First-principles data

TiIrAg2 in P4/mmm by r2SCAN+SOC => density of states N(E) averaged over approximately EF ± 0.2 eV 0.669 states/eV per atom, highest spin magnetic moment among all atomic sites 0.644 μ_B, magnitude of the largest atomic orbital magnetic moment 0.041 μ_B
PdNiCu4 in P4/mmm by PBEsol => calculated band-gap energy 0.00 eV
In5P4As in Imm2 by PET-OMat-S+D3(BJ) (machine-learned potential) => E_form -0.18 eV/atom
InAlGa2P3As in Pm by PBEsol => E_form -0.37 eV/atom